InGa3AlAs5 in R3m was studied in GGA-PBEsol (remark: without LO-TO splitting), where its ω<sub>max</sub>(Γ) equals 363 1/cm.